HSE06 on r2SCAN geometries predicts that an O atom (neighbours Ga at 1.84 Å (which has 4 O), Zn at 2.00 Å (4 O), In at 2.09 Å (4 O); 2.84 Å from the defect) at an O vacancy (charge +1; the missing O was bonded to 2 In and 1 Ga; nearest metals In at 1.7 Å, Ga at 1.9 Å, In at 2.3 Å, Ga at 3.7 Å and Ga at 3.7 Å) in InGaZnO4 in the amorphous state (remark: not checked against measurements; a learned potential made the glass; this form is never the stable one in HSE06) has a ¹⁷O a_iso of -18.2 MHz, a ¹⁷O HFC tensor principal value of least magnitude of -9.7 MHz, a ¹⁷O hyperfine coupling Ayy (intermediate-magnitude principal value) of -10.0 MHz and a ¹⁷O hyperfine principal value (largest in magnitude) of -34.8 MHz.